{"compound": "NiSb4Te7", "space_group": "P-3m1, no. 164", "system": "under 4 GPa pressure", "method": "r2SCAN+rVV10", "remark": "doubtful: the average over energy may be far from the value at the Fermi level itself, and can even change the other way", "average DOS within approximately ±0.4 eV of the Fermi level [states/eV per atom]": 0.438}
{"compound": "Sr2Cu2O5", "space_group": "Pbam", "system": "+2.4% uniaxial strain along [100]", "method": "r2SCAN+SOC", "average DOS within approximately ±0.4 eV of the Fermi level [states/eV per atom]": 0.465}
{"compound": "LuSe5", "space_group": "Cmcm", "method": "TPSS", "average DOS within approximately ±0.4 eV of the Fermi level [states/eV per atom]": 0.477}
{"compound": "Mo2Ta", "space_group": "P63/mmc, no. 194", "method": "LDA", "average DOS within approximately ±0.4 eV of the Fermi level [states/eV per atom]": 1.016}
{"compound": "ZrNbMn2", "space_group": "I41/amd", "system": "spins alternating (001) planes", "method": "BEEF-vdW", "average DOS within approximately ±0.4 eV of the Fermi level [states/eV per atom]": 0.885, "maximum spin magnetic moment on a single atom [μB]": 0.000}
{"compound": "Ta3Co4Ge4", "space_group": "Immm", "method": "r²SCAN", "average DOS within approximately ±0.4 eV of the Fermi level [states/eV per atom]": 0.532}
{"compound": "As4Ni3PdZr3", "space_group": "Pm, no. 6", "method": "SCAN", "average DOS within approximately ±0.4 eV of the Fermi level [states/eV per atom]": 0.335}
{"compound": "BrCu2N", "space_group": "P-6m2, no. 187", "method": "PBEsol", "average DOS within approximately ±0.4 eV of the Fermi level [states/eV per atom]": 0.364}
{"compound": "InSb (indium antimonide)", "space_group": "Cmcm, no. 63", "system": "ε_biax = +2% in the (100) plane", "method": "LAK", "average DOS within approximately ±0.4 eV of the Fermi level [states/eV per atom]": 0.372}
{"compound": "MoO8RuW", "space_group": "Cm, no. 8", "system": "ε_biax = +1.5% in the (100) plane", "method": "PBEsol", "average DOS within approximately ±0.4 eV of the Fermi level [states/eV per atom]": 0.247, "direction-averaged in-plane stress σip (positive for tension) [GPa]": 6.881}
{"compound": "Ag3Au2Mg2Pd5", "space_group": "Cm, no. 8", "method": "LAK", "average DOS within approximately ±0.4 eV of the Fermi level [states/eV per atom]": 0.318}
{"compound": "Nb5TaC3N3", "space_group": "P3m1", "method": "SCAN", "average DOS within approximately ±0.4 eV of the Fermi level [states/eV per atom]": 0.494}